Formula & Space group & Functional & Band gap by HSE06 with spin-orbit coupling [eV] & Inversion energy by HSE06 (negative if inverted) [eV] \\
\hline
SrSb$_{2}$ (strontium antimonide) & P2$_{1}$/m & HSE06 with spin-orbit coupling & 0.07 & -0.70 \\